PET-OMAD-S (machine-learned potential) run on ZrCd [P4/nmm], (100) surface, 9.2 Å film finished: E_surf = 1.50 J/m2
r²SCAN+rVV10 run on AuCsSe3 [C2/c], (100) slab, 9.1 Å thin film finished: E_surf = 0.30 J/m2